| Crystal | System | Functional | Remark | Result |
|---|---|---|---|---|
| H2 adsorbed on bare Co(0001) | coverage 1.19 per nm², intact | RPBE | partly dissociated, with a bond stretched by over 18%; at best metastable, as a reacted form is lower in r2SCAN+rVV10 | closest bonding distance of adsorbate H to surface Co 1.63 Å |
| H atom adsorbed on the Si-terminated CoSi2(111) surface | - | rev-vdW-DF2 | - | shortest interfacial H–Co bond, adsorbate H to surface Co 1.61 Å; shortest interfacial H–Si bond, adsorbate H to surface Si 1.73 Å |
| atomic hydrogen on the cobalt/silicon-terminated CoSi(100) surface precovered with oxygen at 7.7 atoms/nm² | in-plane cell area 1.17 nm² | rev-vdW-DF2 | the surface itself rearranges; the layer rearranges into a lower form than its reference; an adsorbed state may be short-lived; the layer has a lower arrangement that the search missed | shortest interfacial H–Co bond, adsorbate H to surface Co 1.58 Å; shortest interfacial H–Si bond, adsorbate H to surface Si 1.79 Å |